First-principles data

Q: What does r2SCAN give for HoB3 [Pmc21]?
A: The atomic volume is 10.8 Å³ per atom.